r²SCAN run on Ti₂V₃Ni [R-3m] finished: lattice constant a = 4.857 Å, lattice constant c = 12.40 Å, density = 6.040 g/cm³, mean distance to the nearest neighbour = 2.579 Å